{"formula": "Hf3Fe2Rh", "sg": "#123", "xc": "r2SCAN+SOC", "magnetic anisotropy energy density [MJ/m³]": 0.30, "magnetocrystalline anisotropy (MCA) [meV per magnetic atom]": 0.089}
{"formula": "Cr5Se6S2", "sg": "#164", "xc": "r2SCAN+SOC", "magnetic anisotropy energy density [MJ/m³]": 0.84, "magnetocrystalline anisotropy (MCA) [meV per magnetic atom]": 0.27, "magnetocrystalline anisotropy field μ₀H_A [T]": 5.7, "dimensionless magnetic hardness (κ)": 2.78, "theoretical maximum energy product [kJ/m³]": 27}
{"formula": "TaFeNi", "sg": "#74", "xc": "r2SCAN+SOC", "magnetic anisotropy energy density [MJ/m³]": 0.80, "magnetocrystalline anisotropy (MCA) [meV per magnetic atom]": 0.20}
{"formula": "Sr2MnSb2", "sg": "#62", "xc": "r2SCAN+SOC", "magnetic anisotropy energy density [MJ/m³]": 0.0037, "magnetocrystalline anisotropy (MCA) [meV per magnetic atom]": 0.0037}